Computed values

Within r²SCAN+rVV10, the band of the O-H stretch of OH bonded to two Hf (2 modes per cell) at the reacting site before the step O-H* + HfCp2Cl2 → O-Hf(C5H5)2Cl* + HCl on hydroxylated m-HfO₂(1̄11) with 2.3 terminal and 2.3 bridging OH groups per nm² (cell area 1.3 nm²) (remark: other bonds also changed, which the equation doesn't show) is found to have a mean length of the stretching bonds of 0.965 Å and a Cartesian force constant between the bond's two atoms (along the bond) of 48.1 eV/Å². Within ωB97M-V//r²SCAN+rVV10, the reaction Ni(py)* + 2 F* → Ni vacancy + NiF2(py)(g) (py = pyridine) at a top Ni atom (originally bonded to 5 F) on (110)-oriented NiF₂ surface (1.20 nm² surface cell) (remark: not checked against measurements) is found to have a desorption energy of the etch product of 6.05 eV. Co occupying Al sites at the coincidence-lattice interface of NiAl(110) against Ta-terminated TaN(0001) (WC structure) (solute at the most compressed of the Al sites, 1.51 nm² of interface per solute, matching 13:20 surface unit cells, rotated 16.1°, TaN at 1.5% and -0.6% strain) was studied in r2SCAN (remark: not checked against measurements; an idealized interface, with no sites tried inside the TaN), where its segregation energy from a substitutional site in bulk NiAl (negative if bound) equals -0.26 eV. 2H-MoTe₂:Ta (P63/mmc, [Ta] = 2.6×10²⁰ cm⁻³, 2% of Mo sites) (layered bulk, periodic dopants (q = 0), undoped r2SCAN+rVV10 cell, w/o SOC) was studied in TASK on r²SCAN+rVV10 geometries (remark: the same calculation in HSE06 missed its lab check), where its rise of the absorption edge (undoped host with as many holes in rigid bands) equals 0.056 eV, its optical effective mass (undoped host with as many holes in rigid bands) equals 1.09 m_e and its unscreened plasma energy (undoped host with as many holes in rigid bands) equals 0.572 eV. the polar Pca2₁ phase of ZrO₂ with 3.12 cat.% La and H on 1.56% of anion sites (no applied stress, one quasirandom Zr₃₁LaO₆₃H supercell, single-domain homogeneous reversal by way of the T phase (P4_2/nmc)) was studied in HSE06 on r²SCAN+rVV10 geometries (remark: not checked against measurements), where its switching barrier equals 42.4 meV per formula unit. Within r²SCAN+rVV10, the reaction Si-N + HCl → Si-Cl + H-N of one molecule with one Si-N bond in Si₄O₅N₂ glass (molecule-free starting geometry, one bond chosen for a low-lying saddle point: length 1.62 Å, target Si attached to 4 N, departing N attached to 2 Si at 142° relative to the bond) (remark: a learned potential made the glass) is found to have a Bader charge of the attacked Si of 3.09 e and a Bader charge of the leaving N of -2.23 e. The reaction B-O + CH3OH → B-OCH3 + H-O of one molecule with one B-O bond in borophosphosilicate glass with a 3:2:14 molar ratio of boron to phosphorus to silicon (model composition Si₂₈B₆P₄O₇₅) (attack on B in one BO3 unit, breaking a representative 1.35 Å bond to the O that bridges 1 B and 1 Si at 149°) was studied in PBE0-D3(BJ) on r²SCAN+rVV10 geometries (remark: the same calculation in r2SCAN+rVV10 missed its lab check on reaction energies; the glass is a bond-switching model; the attacked bond doesn't fully break; the energy may include a settling of the glass), where its reaction energy (from the free gas and the empty glass, negative if favourable) equals 0.05 eV. Within r²SCAN molecular dynamics, the Te primary knock-on atom (PKA) in diantimony tritelluride (Bi2Te3-type, 3 Sb nearest neighbours, 140 atoms, 0 K, lattice fixed at r2SCAN+rVV10, PKA launched about 3° off [101̄0], 64° away from a bonded neighbour, passing 1.8 Å from the Sb atom lying 4.9 Å ahead) (remark: not checked against measurements; from the kinematics of one head-on collision with a free atom) is found to have a minimum H ion energy to give the threshold recoil (for any lasting damage) of 255 eV, a minimum He ion energy to give the threshold recoil (for any lasting damage) of 67.2 eV, a minimum B ion energy to give the threshold recoil (for any lasting damage) of 27.5 eV, a minimum F ion energy to give the threshold recoil (for any lasting damage) of 17.6 eV, a minimum Ar ion energy to give the threshold recoil (for any lasting damage) of 10.9 eV and a minimum As ion energy to give the threshold recoil (for any lasting damage) of 8.51 eV. Within HSE06 on r²SCAN geometries, a Ga atom (bonded to 4 O; 3.23 Å from the defect) at an O vacancy (charge +2; the missing O was bonded to 1 In, 1 Ga and 1 Zn; nearest metals In at 2.3 Å, Zn at 2.7 Å, Zn at 2.7 Å, Ga at 3.2 Å and Ga at 3.4 Å) in amorphous In-Ga-Zn oxide (In:Ga:Zn = 4:2:3) (remark: such values missed their lab check; a learned potential made the glass; includes a lasting rearrangement of the glass) is found to have a quadrupole coupling C_Q of ⁷¹Ga of -22.2 MHz. Within PBEsol on HSE06 geometries, the Hf–Zr complex (Hf_Al–Zr_Al) in wurtzite aluminium nitride (charge -1, spin 1/2, about Cs symmetry, nucleus: N with 3 Al at 1.87 to 1.88 Å, 1 Hf at 2.14 Å and 1 Zr at 2.67 Å, 2.67 Å from the atom with the most spin) is found to have an isotropic ¹⁴N hyperfine coupling a of -0.32 MHz, an axial ¹⁴N hyperfine coupling b (A∥ = a + 2b) of 1.53 MHz, a quadrupole coupling eQVzz/h of ¹⁴N of -1.02 MHz and a net spin on the atom (in its Voronoi cell) of 0.048 electrons. Within r2SCAN, an In atom (bonded to 6 O; 2.97 Å from the defect) at interstitial H (charge +1; as a hydroxyl; nearest metals Zn at 2.4 Å, Ga at 2.4 Å, In at 2.4 Å, In at 2.5 Å and Zn at 2.6 Å) in amorphous In-Ga-Zn-O (In:Ga:Zn = 5:1:3) (remark: such values missed their lab check, which had only other elements; a learned potential made the glass) is found to have a quadrupole coupling C_Q of ¹¹⁵In of -157 MHz and a field-gradient asymmetry η of 0.43. Within r2SCAN, P hopping between interstitial positions in zirconium disilicide (Cmcm, orthorhombic) (minimum-energy state with P replacing and expelling an Si atom, at the highest saddle for diffusion within the (010) plane, 4 Si and 4 Zr around P, displaced host Si) (remark: rough, from a coarse k-mesh) is found to have a relaxation volume of 18.8 Å³. An O atom (bonded to 3 In and 1 Ga; 2.71 Å from the defect) at an O vacancy (charge +2; the missing O was bonded to 3 In and 1 Zn; nearest metals In at 2.2 Å, In at 2.4 Å, In at 2.4 Å, Zn at 2.9 Å and Ga at 3.5 Å) in amorphous In-Ga-Zn-O (In:Ga:Zn = 2:1:1) was studied in HSE06 on r²SCAN geometries (remark: such values missed their lab check; a learned potential made the glass; includes a lasting rearrangement of the glass), where its quadrupole coupling C_Q of ¹⁷O equals 2.09 MHz. Sn-substituted GaP (F-43m, 3.12% Sn occupancy on the Ga site, 7.7×10²⁰ cm⁻³) (regularly spaced neutral dopants, constrained to the pristine r2SCAN cell, no SO coupling) was studied in LAK on r²SCAN geometries (remark: not checked against measurements), where its calculated band gap of the undoped host equals 2.245 eV. Within r²SCAN+rVV10, the band of the Si-O stretch of O bonded to Hf and Si (mixed with the Hf-O stretch of O bonded to Hf and Si; one mode per cell) at the reacting site after the step Hf-O-H* + TiCl4 → Hf-O-TiCl3* + HCl (earlier: HfCl4 binds at O-H and loses Cl as HCl, then H2O replaces the grafted group's Cl with OH, releasing HCl (three times)) on Q³ α-cristobalite SiO₂(101) surface (4.9 SiOH nm⁻²) (cell area 1.6 nm²) (remark: such values missed their lab check in r2SCAN+rVV10; the product may have lower forms) is found to have a harmonic wavenumber of 1026 cm-1 and a harmonic wavenumber with D in place of H of 1029 cm-1. Within PBEsol on HSE06 geometries, the Ca–H complex (Ca_Ga–Hᵢ) in monoclinic gallium sesquioxide (charge +1, spin 1/2, on the Ga site with 6 O at a mean 2.00 Å, about C1 symmetry, nucleus: O with 2 Ga at 1.90 to 2.07 Å and 1 Ca at 2.31 Å, with the most spin) is found to have an isotropic ¹⁷O hyperfine coupling a of -25.0 MHz, an axial ¹⁷O hyperfine coupling b (A∥ = a + 2b) of -76.0 MHz, a quadrupole coupling eQVzz/h of ¹⁷O of -6.93 MHz and a net spin on the atom (in its Voronoi cell) of 0.520 electrons. A Ti-on-Al substitution in ordered In₀.₂₅Al₀.₇₅As (P4̄3m, cubic) (alloy with an ordered atomic arrangement) was studied in DD-RSH-CAM, where its distance from the Ti atom to its nearest neighbour, As (charge +1) equals 2.47 Å, its displacement of the Ti atom from the lattice site (charge +1) equals 0.01 Å, its distance from the Ti atom to its nearest neighbour, As (charge -1) equals 2.60 Å and its displacement of the Ti atom from the lattice site (charge -1) equals 0.01 Å. the dissociation of [Mn(C₆H₅O₂)(H₂O)₄]⁺ into [Mn(C₆H₄O₂)(H₂O)₄] and H⁺ in aqueous solution (ligand, in any protonation state: catecholate) was studied in PBE0-D3(BJ)/SMD//B3LYP-D4 with no outer waters and a literature proton hydration energy (remark: the same calculation in ωB97M-V/SMD missed its lab check; the method's mean absolute error on like measurements is 4.1 log units), where its pKa at 25 °C equals 9.7. the reaction Si3H8* → SiH3SiH2SiH2* + H* on Si-terminated C54-TiSi2(111) precovered with 15.4 F per nm² (1.36 nm² cell) was studied in optB88-vdW//rev-vdW-DF2 (remark: the same calculation in rev-vdW-DF2 missed its lab check on clean surfaces' barriers; the layer has a lower arrangement that the search missed; the surface itself rearranges; counts from the reactant's rearranged layer; may include a further rebuilding of the surface; it binds differently on the clean surface), where its energy of the transition state less that on the clean surface, both relative to the gas equals 1.45 eV. The etch step (*Ge)(*Si)(*SiF)GeF + F2(g) → (*Ge)(*Si)GeF2 + *SiF2 (F2 breaking the Ge-Si dimer bond) on (100)-oriented Si₀.₅Ge₀.₅ with a 2×1 surface whose dimer atoms each carry one F (Ge bound before reaction to one F (1.75 Å), two Si (2.40 and 2.47 Å) and another Ge (2.44 Å), of which the 2.47 Å bond breaks, 1.22 nm² in-plane cell) was studied in r²SCAN+rVV10 (remark: its k-points omit Γ, so the gap may be too wide; one random arrangement of the alloy), where its highest occupied level of the slab (before the step, relative to vacuum) equals -7.05 eV, its lowest unoccupied level of the slab (before the step, relative to vacuum) equals -5.64 eV, its highest occupied level of the slab (after the step, with any gaseous product gone, relative to vacuum) equals -7.05 eV and its lowest unoccupied level of the slab (after the step, with any gaseous product gone, relative to vacuum) equals -5.56 eV. Within optB88-vdW//rev-vdW-DF2, the reaction Ni(CH2CHCH2)(Cp)* → Ni(Cp)* + CH2CHCH2* on Si-terminated NiSi2(111) precovered with 15.6 Si per nm² (1.15 nm² cell) (remark: the same calculation in rev-vdW-DF2 missed its lab check on clean surfaces' barriers; the surface itself rearranges; the layer rearranges into a lower form than its reference; the barrier may be far too high, as the path may not begin at the reactant's lowest pose; the path may rise further; only an estimate, as no saddle converged) is found to have an activation barrier from the adsorbed reactant of 0.80 eV. A Si atom (bonded to 3 H and Si) of intact adsorbed Si2H6 on bare m-ZrO₂(1̄11) surface (θ = 0.75 nm⁻²) was studied in PBEsol ΔSCF on r²SCAN+rVV10 geometries (remark: its lab check passed, but had no case like this; at best metastable, as a reacted form is lower), where its core-level Si 2p3/2 binding energy (from the vacuum level of the adsorbate-free surface, calibrated to one measured line) equals 104.72 eV. The 36 In atoms in non-crystalline In-Ga oxide of metal composition In:Ga = 1:1 (quenched, defect-free, sample ID 6) was studied in r2SCAN (remark: such values missed their lab check, which had only other elements; a learned potential made the glass), where its mean size of the quadrupole coupling C_Q of ¹¹⁵In (over all) equals 218 MHz, its mean size of the quadrupole coupling C_Q of ¹¹⁵In (over the 19 bonded to 5 O) equals 226 MHz and its mean size of the quadrupole coupling C_Q of ¹¹⁵In (over the 15 bonded to 6 O) equals 202 MHz. the reaction HI* → H* + I* on Al/Rh-terminated RhAl(110) precovered with 4.9 I per nm² (1.01 nm² cell) was studied in r²SCAN+rVV10//rev-vdW-DF2 (remark: the same calculation in rev-vdW-DF2 missed its lab check on clean surfaces' barriers; a lower path, on which other bonds change too, may exist), where its reverse activation barrier from the separately adsorbed products equals 1.63 eV and its energy of the transition state relative to the gas-phase reactant equals 0.06 eV.